Computed values

CrNi5Pt6 (Immm); DFT-r2SCAN; plasma frequency 5.55 eV; rms Fermi velocity 3.84 ×10⁵ m/s; resistivity times mean free path 7.45 ×10⁻¹⁶ Ω m²; lowest plasma frequency 5.46 eV; highest plasma frequency 5.62 eV; resistivity times mean free path along best axis 7.44 ×10⁻¹⁶ Ω m²